Calculated properties

Q: What does PBEsol give for YFeO3 in R-3c (remark: doubtful)?
A: The formation energy is -2.43 eV/atom.